{"compound": "Ga DB (N_3 back-bonds) with added F near the Al₂O₃/Al₀.₂₅Ga₀.₇₅N(0001) interface", "system": "Ga-face Al₀.₂₅Ga₀.₇₅N(0001)/Al₂O₃, interface no. 1, 0.8 Å on the Al₀.₂₅Ga₀.₇₅N side", "method": "r2SCAN", "remark": "one site in one model; the site was built around H, so may be tight; a lower structure may be missing; the passivant also bonds to other atoms; not checked against measurements", "F binding energy, EF at the valence band top of Al₀.₂₅Ga₀.₇₅N, reference interstitial F 5.1 Å into Al₀.₂₅Ga₀.₇₅N, positive when bound [eV]": 3.69}